First-principles data

1. S₃Zr (P2₁/m), uniaxial strain ε = -1% along [100]: HSE06+D3 calculated band gap 2.0 eV; vs observed: unstrained S3Zr (ZrSe3 type, P21/m): optical gap 2.2 eV (optical absorption)
2. BiIn₄Ni (P4/mmm): DFT-HSE06 bulk modulus 57 GPa